DFT results

crystal	space group	system	functional	remark	ΔEf [eV]
LaCu₂GaSn	No. 129	neutral Ga antisite on the Sn site (GaSn), 30-atom supercell, referenced to the pure elements	hybrid DFT (HSE06)	doubtful: it includes the strain energy of another functional's geometry	0.2
V₃Rh₅	No. 38	neutral vacancy on the Rh sublattice (v_{Rh}) (site 2 of 3), Rh-rich limit, 32-atom supercell	MACE-MPA-0 (machine-learned potential)	-	2.3
AuSnSb	No. 156	neutral Sb self-interstitial (Sbᵢ), 27-atom supercell, referenced to the pure elements	PET-MAD-S 1.6 (machine-learned potential)	-	0.3
PdAg2	Pnma	neutral Ag vacancy (site 1 of 2), 36-atom cell, Pd-rich	PET-OMat-S (machine-learned potential)	-	0.9
Rb₂NbCl₆	No. 225	neutral He at an interstitial site (Heᵢ), 36-atom supercell, referenced to the pure elements	DFT (r2SCAN)	-	0.3
CsHgAlF₆	No. 149	neutral Cs self-interstitial (Csᵢ), 27-atom supercell, referenced to the pure elements	DFT (LDA)	doubtful: it includes the strain energy of another functional's geometry	-2.1
MnFe₄Co₃	No. 166	neutral vacancy on the Co sublattice (VCo), 32-atom supercell, referenced to the pure elements	r²SCAN-L	doubtful: it includes the strain energy of another functional's geometry	2.2
Pd₆B	No. 15	neutral vacancy on the B sublattice (VB), B-rich limit, 42-atom supercell	DFT (r2SCAN)	doubtful	1.7